Simulation summary

- Hf2Zr2C2SeS (space group P-6m2), 3 + 3 superlattice: DFT-HSE06 volume 15.5 Å³ per atom
- A15 Nb3Te: DFT-HSE06 volume 17.9 Å³ per atom